Simulation summary

Zr5C2N3 (No. 139)
functional: r²SCAN+rVV10
electronic DOS in a window of about ±0.4 eV centered on the Fermi energy: 0.258 states/eV per atom

Hf2PtNiSi2 (11-20) surface (No. 160), thickness t = 8.3 Å
functional: PBEsol
VBM depth below vacuum: 4.09 eV

ordered W0.75Mo0.25S0.5Te1.5 (No. 25)
functional: HSE06
theoretical largest eigenvalue gap in the neighborhood of the Fermi level: 0.622 eV
theoretical E_LUMO − E_HOMO: 0.622 eV

ordered Cd0.2Hg0.8S0.2Se0.8 (010) surface (No. 44), thickness t = 4.3 Å
functional: r2SCAN
VBM depth below vacuum: 5.64 eV

TaNbCo3Al3 (P4mm)
functional: r2SCAN
length of lattice vector a: 3.854 Å
unit-cell edge length c: 7.581 Å

BeZnS2 (No. 33), neutral Cu interstitial, 32-atom supercell, referenced to the pure elements
functional: PET-OMat-S+D3(BJ) (machine-learned potential)
ΔE_f: 2.57 eV

Ba2Sr4TiO8 (No. 139)
functional: PBEsol
remark: doubtful
harmonic mean of the directional hole effective masses: 0.891 m₀

RhPt3In (No. 63)
functional: PBEsol
remark: without LO-TO splitting
maximum zone-center phonon frequency (no LO-TO splitting): 204 1/cm